First-principles data

CaPdCu4 in F-43m by PET-OMAD-S (machine-learned potential) => lowest optical phonon frequency at Γ (imaginary shown as negative) 94.44 1/cm
Ga5NP4 in Imm2 by r2SCAN+rVV10 => CBM effective mass 0.14 m_e
hexagonal Sc₃CuAl₃Ge₂ in P6̄2m by AM05 => ΔH_f -0.66 eV atom⁻¹
rhombohedral Sc₃N₂ in R3̄m by HSE => ΔH_f -1.65 eV atom⁻¹
tetragonal Ag₂GeMoN₄ in I4̄ by MACE-MPA-0 (machine-learned potential) => cell volume per atom 14.1 Å³/atom
tetragonal Ti₂Pt₂NiCuAl₂ in P4̄m2 by r²SCAN (remark: without LO-TO splitting) => highest optical phonon frequency at Γ 337 1/cm
Rb2NbSeBrCl4 in I4mm by r2SCAN+D3(BJ)-ATM => hole effective mass m_h* harmonically averaged over directions 1.626 m_e, highest phonon frequency at q = 0 for the cell used in the calculation 346.2 1/cm, mixing enthalpy with respect to I4mm Rb₂NbSeCl₅ and I4mm Rb₂NbSeBr₅ -4.368 meV atom⁻¹
Fe2InGe in Fm-3m by r²SCAN (remark: not the ground state; doubtful) => cell volume per atom 14.6 Å³/atom
monoclinic K₄BaSnSe₂Te₂ in Pm by r²SCAN => cell volume per atom 44.7 Å³/atom
monoclinic YAlHfN₂ in C2/m by HSE06+D3(BJ) => cell volume per atom 13.4 Å³/atom
CrB4 in Pnnm by RPA@PBEsol (remark: doubtful: it includes the strain energy of another functional's geometry) => ΔH_f -0.27 eV atom⁻¹
tetragonal Ni₅SbTe₂ in I4/mmm by HISS => DOS within ~0.2 eV of E_F 0.339 states/eV per atom
tetragonal FePdAl₂ in P4/mmm by MACE-MPA-0 (machine-learned potential) => shear modulus (VRH average) 90.32 GPa, VRH-averaged elastic modulus E 231.4 GPa, stiffness matrix element C11 266.2 GPa, stiffness matrix element C12 135.3 GPa, stiffness matrix element C13 129.3 GPa, stiffness matrix element C33 263.9 GPa
Zn2Mg2SeTe3 in R3m, -1% uniaxial strain along [11-20] by PET-MAD-S 1.6 (machine-learned potential) => lowest optical phonon frequency at Γ (imaginary shown as negative) 31.44 1/cm
monoclinic Ba₂TcH₇ in Cm, sheared by +4.5% between the [001] and [010] axes by GGA-PBEsol => calculated E_g (direct) 1.651 eV
monoclinic MgZn₄Se₂STe₂ in Cm by SevenNet-0 (machine-learned potential) => ΔH_f -0.72 eV atom⁻¹